First-principles data

an isolated pair of neutral Ga and Bi atoms, lowest electronic state found, the interaction energy over the bare nuclei's repulsion by scalar-relativistic r2SCAN (remark: not checked against measurements; lacks spin-orbit coupling, which matters here) -> Coulomb screening function at an internuclear distance of 1.8 Å 0.000241, Coulomb screening function at an internuclear distance of 2 Å 6.4e-05, Coulomb screening function at an internuclear distance of 2.2 Å -3.73e-05, Coulomb screening function at an internuclear distance of 2.4 Å -9e-05
isolated system of one neutral carbon atom and one neutral osmium atom, lowest electronic state found, interaction energy divided by the bare nuclear Coulomb repulsion by scalar-relativistic r2SCAN (remark: not checked against measurements; lacks spin-orbit coupling, which matters here) -> Coulomb screening function at an internuclear distance of 0.8 Å 0.0150, Coulomb screening function at an internuclear distance of 0.9 Å 0.00933, Coulomb screening function at an internuclear distance of 1 Å 0.00555, Coulomb screening function at an internuclear distance of 1.1 Å 0.00295, Coulomb screening function at an internuclear distance of 1.2 Å 0.00116, Coulomb screening function at an internuclear distance of 1.3 Å -5.58e-05